DFT results

When MgRh2Si (space group Fm-3m) is calculated with r2SCAN, the mean atomic volume is 13 Å3/atom.